Calculated properties

In-Ga-O in the amorphous phase (In:Ga at. ratio 1:1), H atom (neighbours In at 1.86 Å (which has 4 O), In at 1.97 Å (5 O); nearest O at 2.64 and 2.74 Å) at an O vacancy holding one H (charge -1; as H on metal; the missing O was bonded to 4 In; nearest metals In at 2.0 Å, In at 2.1 Å, In at 2.3 Å, In at 2.4 Å and In at 3.8 Å) | HSE06 on r2SCAN geometries (remark: such values missed their lab check, which had only other elements; a learned potential made the glass; it may ionize in a larger cell; metals trap two of the electrons, and in HSE06 such forms are almost never as stable as charge +1) | quadrupole coupling C_Q of ²H: 0.049 MHz | field-gradient asymmetry η: 0.45
amorphous In-Zn oxide (In:Zn = 1:5), H atom (of a hydroxyl; nearest O at 1.024 and 1.54 Å; its O has Zn at 1.99 Å (which has 4 O), Zn at 2.04 Å (4 O), Zn at 2.16 Å (5 O)) at interstitial H (charge +1; as a hydroxyl; nearest metals Zn at 2.2 Å, Zn at 2.4 Å, Zn at 2.5 Å, Zn at 2.6 Å and Zn at 3.0 Å) | r²SCAN (remark: such values missed their lab check, which had only other elements; a learned potential made the glass; includes a lasting rearrangement of the glass) | quadrupole coupling C_Q of ²H: 0.145 MHz | field-gradient asymmetry η: 0.09
amorphous In-Ga-Zn-O (In:Ga:Zn = 5:1:3), H atom (neighbours Zn at 1.68 Å (which has 4 O), In at 1.94 Å (5 O); nearest O at 2.27 and 2.52 Å) at interstitial H (charge -1; as H on metal; nearest metals Zn at 1.7 Å, In at 1.9 Å, In at 2.7 Å, In at 3.3 Å and Ga at 3.3 Å) | r²SCAN (remark: such values missed their lab check, which had only other elements; a learned potential made the glass; usually not the lowest form at this charge; the sign means little, as η is near 1) | quadrupole coupling C_Q of ²H: 0.037 MHz | field-gradient asymmetry η: 0.93
amorphous Ga2O3, H atom (neighbours Ga at 1.57 Å (which has 3 O), Ga at 1.85 Å (4 O); nearest O at 2.28 and 2.29 Å) at interstitial H (charge -1; as H on metal; nearest metals Ga at 1.6 Å, Ga at 1.8 Å, Ga at 2.8 Å, Ga at 2.8 Å and Ga at 3.0 Å) | r²SCAN (remark: such values missed their lab check, which had only other elements; a learned potential made the glass; usually not the lowest form at this charge; includes a lasting rearrangement of the glass) | quadrupole coupling C_Q of ²H: 0.090 MHz | field-gradient asymmetry η: 0.22
amorphous In-Ga-Zn-O (In:Ga:Zn = 4:1:1), H atom (neighbours In at 1.77 Å (which has 5 O); nearest O at 2.64 and 2.72 Å) at an O vacancy holding one H (charge -1; as H on metal; the missing O was bonded to 2 In, 1 Ga and 1 Zn; nearest metals Zn at 2.0 Å, In at 2.2 Å, In at 2.3 Å, Ga at 2.5 Å and Ga at 3.3 Å) | LAK on r2SCAN geometries (remark: such values missed their lab check, which had only other elements; a learned potential made the glass; it may ionize in a larger cell; metals trap two of the electrons, and in HSE06 such forms are almost never as stable as charge +1) | quadrupole coupling C_Q of ²H: 0.059 MHz | field-gradient asymmetry η: 0.01
amorphous In-Ga-Zn-O (In:Ga:Zn = 3:2:1), H atom (of a hydroxyl; nearest O at 0.984 and 1.86 Å; its O has Zn at 1.97 Å (which has 5 O), Zn at 2.16 Å (4 O), In at 2.22 Å (6 O)) at interstitial H (charge +1; as a hydroxyl; nearest metals Zn at 2.4 Å, In at 2.5 Å, Zn at 2.5 Å, Ga at 2.6 Å and Zn at 2.7 Å) | HSE06 on r2SCAN geometries (remark: such values missed their lab check, which had only other elements; a learned potential made the glass) | quadrupole coupling C_Q of ²H: 0.235 MHz | field-gradient asymmetry η: 0.07
non-crystalline InGaZnO4 formed by cooling at 3 kelvin per picosecond, H atom (neighbours Zn at 1.72 Å (which has 4 O), In at 1.96 Å (5 O); nearest O at 2.58 and 2.58 Å) at an O vacancy with one H 4.4 Å away (charge +1; as H on metal; the missing O was bonded to 2 Ga and 1 Zn; the metals nearest to the vacant site are Ga at 1.8 Å, Ga at 2.0 Å, Zn at 2.7 Å, Zn at 2.9 Å and Zn at 3.2 Å) | LAK on r2SCAN geometries (remark: such values missed their lab check, which had only other elements; a learned potential made the glass) | quadrupole coupling C_Q of ²H: 0.037 MHz | field-gradient asymmetry η: 0.62
amorphous In-Ga-Zn oxide (In:Ga:Zn = 2:3:1), H atom (neighbours In at 1.80 Å (which has 5 O), Zn at 1.85 Å (4 O); nearest O at 2.54 and 2.57 Å) at interstitial H (charge -1; as H on metal; nearest metals In at 1.8 Å, Zn at 1.9 Å, Ga at 2.3 Å, In at 2.6 Å and In at 3.5 Å) | LAK on r2SCAN geometries (remark: such values missed their lab check, which had only other elements; a learned potential made the glass; usually not the lowest form at this charge; includes a lasting rearrangement of the glass) | quadrupole coupling C_Q of ²H: 0.042 MHz | field-gradient asymmetry η: 0.70